DFT results

compound	system	functional	remark	result
unsupported 12-cation-layer (011) slab cleaved from ferroelectric o-HfO2 (Pca21)	c-axis polarization, 1×2 surface periodicity, positive face gaining and negative face losing 1 O²⁻ per 74 Å²	one-shot HSE06 on r2SCAN+rVV10 orbitals and geometries	not checked against measurements; the k-mesh can miss a band edge	ionization potential of the positively poled surface 6.53 eV; ionization potential (IP) of the negative polar face 6.55 eV; electron affinity (positive polarization face) 1.84 eV; electron affinity (EA) on the face with negative polarisation charge 1.85 eV; calculated band gap (counting any surface states) 4.69 eV
nonpolar o-phase (Pbcn) ZrO2 (010) film with 5 layers of metal ions and vacuum on both sides	5.0 x 5.6 x 5.2 Å reference cell for hkl, uncovered surfaces	HSE06 on r2SCAN+rVV10 geometries	not checked against measurements; the Pbcn crystal isn't quite a minimum; it may have no barrier to the lower form; only metastable; the k-mesh can miss a band edge	IP (surface with the higher vacuum level) 5.25 eV; IE (lower-E_vac face) 5.22 eV; depth of the conduction band minimum below the higher of the two surface vacuum levels 1.27 eV; electron affinity of the surface with the lower vacuum level 1.23 eV; calculated band gap (counting any surface states) 3.98 eV